Relaxed structures from a DFT study of gaseous SnCl3(hfac); name: trichloro(hexafluoroacetylacetonato)tin

They can include metastable forms and fragments. An ion may have rearranged or come apart. Learned potentials proposed many of the starting structures.

The neutral form of SnCl3(hfac) (5 C, 3 Cl, 6 F, 1 H, 2 O and 1 Sn atoms, singlet), relaxed in ωB97X-D3(BJ):
18
pbc="F F F"
Sn -1.396 1.966 -0.729
Cl -1.372 4.128 0.06
Cl -0.64 2.281 -2.861
Cl -3.547 1.365 -0.261
F 1.059 0.991 3.186
C 1.712 0.648 2.069
F 2.424 -0.459 2.321
F 2.561 1.63 1.748
C 0.701 0.432 0.921
O 0.03 1.494 0.674
C 0.606 -0.802 0.308
C -0.336 -1.011 -0.722
C -0.449 -2.407 -1.386
F -0.231 -2.298 -2.701
F 0.439 -3.273 -0.879
F -1.677 -2.9 -1.193
O -1.133 -0.169 -1.183
H 1.251 -1.616 0.628

The cation of SnCl3(hfac) (5 C, 3 Cl, 6 F, 1 H, 2 O and 1 Sn atoms, charge +1, doublet), relaxed in ωB97X-D3(BJ):
18
pbc="F F F"
Sn -1.298 2.407 -0.939
Cl -1.049 4.445 -0.023
Cl -0.252 2.303 -2.92
Cl -3.322 1.569 -0.451
F 1.124 -0.2 3.083
C 1.58 0.615 2.128
F 2.79 0.206 1.739
F 1.635 1.854 2.572
C 0.622 0.504 0.905
O 0.075 1.538 0.512
C 0.462 -0.821 0.338
C -0.408 -1.081 -0.817
C -0.483 -2.555 -1.301
F -1.343 -2.686 -2.289
F 0.741 -2.927 -1.697
F -0.85 -3.317 -0.262
O -1.037 -0.204 -1.376
H 1.014 -1.648 0.798

The anion of SnCl3(hfac) (5 C, 3 Cl, 6 F, 1 H, 2 O and 1 Sn atoms, charge -1, doublet), relaxed in ωB97X-D3(BJ):
18
pbc="F F F"
Sn -1.38 1.773 -0.65
Cl -1.367 4.062 -0.072
Cl -0.225 2.02 -2.657
Cl -3.709 1.702 -0.712
F 1.238 0.843 3.281
C 1.741 0.654 2.035
F 2.605 -0.385 2.121
F 2.481 1.755 1.762
C 0.66 0.42 1.015
O -0.185 1.458 0.931
C 0.592 -0.76 0.283
C -0.426 -1.042 -0.624
C -0.468 -2.349 -1.373
F -0.483 -2.176 -2.715
F 0.595 -3.141 -1.093
F -1.576 -3.074 -1.076
O -1.464 -0.258 -0.89
H 1.373 -1.503 0.434

The neutral form of SnCl2(hfac) (5 C, 2 Cl, 6 F, 1 H, 2 O and 1 Sn atoms, doublet), relaxed in ωB97X-D3(BJ):
17
pbc="F F F"
Sn 0.142 2.703 0.384
Cl 1.109 3.955 2.135
Cl -2.138 2.498 0.768
F -1.467 0.166 -3.309
C -0.495 -0.534 -2.717
F -0.899 -1.808 -2.607
F 0.592 -0.507 -3.502
C -0.147 0.09 -1.342
O 0.092 1.321 -1.395
C -0.078 -0.748 -0.214
C 0.37 -0.277 1.012
C 0.586 -1.272 2.175
F 0.248 -2.524 1.836
F -0.153 -0.909 3.229
F 1.876 -1.269 2.535
O 0.673 0.916 1.335
H -0.311 -1.804 -0.323

The cation of SnCl2(hfac) (5 C, 2 Cl, 6 F, 1 H, 2 O and 1 Sn atoms, charge +1, singlet), relaxed in ωB97X-D3(BJ):
17
pbc="F F F"
Sn -0.354 -0.952 -2.317
Cl 0.601 0.069 -4.046
Cl -1.608 -2.776 -2.535
F -1.956 2.876 -0.187
C -1.96 1.801 0.599
F -1.595 2.149 1.83
F -3.182 1.273 0.632
C -0.981 0.752 0.009
O -1.321 0.389 -1.178
C 0.115 0.309 0.746
C 1.024 -0.636 0.272
C 2.226 -1.084 1.145
F 2.234 -0.44 2.308
F 2.128 -2.395 1.362
F 3.352 -0.822 0.484
O 1.006 -1.233 -0.867
H 0.269 0.72 1.743

The anion of SnCl2(hfac) (5 C, 2 Cl, 6 F, 1 H, 2 O and 1 Sn atoms, charge -1, singlet), relaxed in ωB97X-D3(BJ):
17
pbc="F F F"
Sn 0.644 2.766 1.181
Cl 0.927 2.835 3.627
Cl -1.736 2.268 1.26
F -1.224 1.122 -3.445
C -0.906 0.059 -2.701
F -2.042 -0.631 -2.466
F -0.11 -0.741 -3.454
C -0.176 0.461 -1.384
O 0.287 1.595 -1.336
C -0.08 -0.58 -0.41
C 0.586 -0.416 0.791
C 0.757 -1.655 1.7
F 0.213 -2.78 1.184
F 0.191 -1.456 2.899
F 2.066 -1.913 1.903
O 1.123 0.617 1.29
H -0.519 -1.549 -0.639
